Computed values

formula & symmetry & functional & result & expt. \\
\hline
orthorhombic WGaB & Cmcm & r²SCAN & D$_{calc}$ 12.62 g cm⁻³; energy relative to competing phases 116 meV/atom; cohesive energy of the solid 5.81 eV per atom; Fermi-level density of states 0.19 per eV per atom & - \\
CsCuWTe4 & I-4 & r2SCAN+rVV10 & D$_{calc}$ 6.20 g cm⁻³; energy relative to competing phases 43 meV/atom; cohesive energy of the solid 3.67 eV per atom & - \\
orthorhombic Ti$_{5}$Tc$_{4}$Co$_{2}$ & Cmcm & r²SCAN & D$_{calc}$ 7.97 g cm⁻³; energy relative to competing phases 24 meV/atom; cohesive energy of the solid 5.74 eV per atom; Fermi-level density of states 0.49 per eV per atom & - \\
Rb2Ir3O8 & C2/m & r²SCAN & D$_{calc}$ 6.95 g cm⁻³; energy relative to competing phases 5 meV/atom; cohesive energy of the solid 4.62 eV per atom & - \\
triclinic MgSc$_{8}$SiS$_{10}$ & P$\bar{1}$ & r²SCAN & D$_{calc}$ 3.07 g cm⁻³; energy relative to competing phases 30 meV/atom; cohesive energy of the solid 5.41 eV per atom; Fermi-level density of states 0.26 per eV per atom & - \\
orthorhombic Hf$_{3}$Pt$_{3}$CuInSn$_{2}$ & Imm2 & r²SCAN & D$_{calc}$ 13.03 g cm⁻³; energy relative to competing phases 58 meV/atom; cohesive energy of the solid 5.75 eV per atom; Fermi-level density of states 0.02 per eV per atom & - \\
hexagonal Ba$_{3}$SnIr$_{2}$O$_{9}$ & P6$_{3}$/mmc & r²SCAN & D$_{calc}$ 8.49 g cm⁻³; cohesive energy of the solid 5.29 eV per atom & - \\
monoclinic Cs$_{10}$Ag$_{5}$MnTa$_{4}$Te$_{20}$ & C2/c & r2SCAN+rVV10 & D$_{calc}$ 5.43 g cm⁻³; energy relative to competing phases 35 meV/atom; cohesive energy of the solid 3.52 eV per atom & - \\
orthorhombic Mg$_{4}$NbV$_{3}$F$_{16}$ & Immm & r2SCAN+U & D$_{calc}$ 3.74 g cm⁻³ & - \\
rhombohedral InZr$_{4}$N$_{5}$ & R$\bar{3}$m & r²SCAN & D$_{calc}$ 6.69 g cm⁻³; energy relative to competing phases 69 meV/atom; cohesive energy of the solid 6.50 eV per atom; Fermi-level density of states 0.18 per eV per atom & - \\
rhombohedral YScSb$_{2}$ & R$\bar{3}$m & r2SCAN+rVV10 & D$_{calc}$ 5.73 g cm⁻³; energy relative to competing phases 10 meV/atom; cohesive energy of the solid 4.78 eV per atom; Fermi-level density of states 0.13 per eV per atom & - \\
triclinic MnTi$_{3}$O$_{6}$ & P1 & r2SCAN+U & D$_{calc}$ 4.51 g cm⁻³; energy relative to competing phases 15 meV/atom & - \\
orthorhombic Y$_{3}$Au$_{4}$Zn$_{2}$ & Amm2 & r²SCAN & D$_{calc}$ 10.51 g cm⁻³; energy relative to competing phases 9 meV/atom; cohesive energy of the solid 4.01 eV per atom; Fermi-level density of states 0.58 per eV per atom & - \\
hexagonal Sc$_{3}$Sn & P6$_{3}$/mmc & r²SCAN & D$_{calc}$ 4.62 g cm⁻³; energy relative to competing phases -8 meV/atom; cohesive energy of the solid 4.33 eV per atom; Fermi-level density of states 0.48 per eV per atom & - \\
Ti2N & Fd-3m & r²SCAN & D$_{calc}$ 4.92 g cm⁻³; energy relative to competing phases 90 meV/atom; cohesive energy of the solid 6.09 eV per atom; Fermi-level density of states 0.76 per eV per atom & Ti2N (P42/mnm): density 4.91 g/cm³ (X-ray density) \\
orthorhombic LaAlN$_{2}$ & Pmmn & r2SCAN+rVV10 & D$_{calc}$ 6.14 g cm⁻³; cohesive energy of the solid 5.96 eV per atom & - \\